Simulation summary

## scheelite-type yttrium orthoarsenate (I41/a, No. 88)
Boltzmann equation in r2SCAN results
off-diagonal share of the lattice thermal conductivity at 300 K from r2SCAN Boltzmann transport: 3.00 %
ratio of largest to smallest principal lattice thermal conductivity at 300 K from the phonon Boltzmann equation at the r²SCAN level: 1.47
smallest principal value of the lattice thermal conductivity tensor at 300 K from the Boltzmann transport equation with r²SCAN: 8.86 W/m-K
r2SCAN Boltzmann-equation mean phonon linewidth relative to frequency at 300 K: 1.10 %
direction-averaged lattice contribution to the thermal conductivity at 300 K from Boltzmann transport theory at the r2SCAN level: 11.63 W/m-K

## Mg2CuAl3 intermetallic (P63/mmc, No. 194)
r2SCAN with the coupling to phonons results
electronic heat capacity coefficient γel (r2SCAN functional): 6.57 mJ/(mol K²)

## ThOsSb3 (Pbcm), (210) surface
r²SCAN results
γ_surf: 0.99 J/m²

## zirconium beryllium boride (Zr2BeB3) (P6/mmm, No. 191), spin-orbit: if heavy
r²SCAN results
electrical resistivity due to phonon scattering at 300 K in the direction of highest conductivity (r²SCAN plus any spin-orbit coupling correction): 10.20 μΩ cm
maximum-to-minimum directional resistivity ratio from r2SCAN with any spin-orbit coupling correction: 1.46
r2SCAN Ziman electron-phonon resistivity at 77 K, SOC-corrected where applicable: 0.67 μΩ cm
relative temperature coefficient of the electron-phonon resistivity, d(ln ρ)/dT, at 300 K: 0.495 % per K
electron Drude lifetime τD at T = 300 K from r2SCAN, with spin–orbit correction if any: 18.5 fs
unscreened plasma frequency (r2SCAN, spin-orbit corrected where applicable): 4.81 eV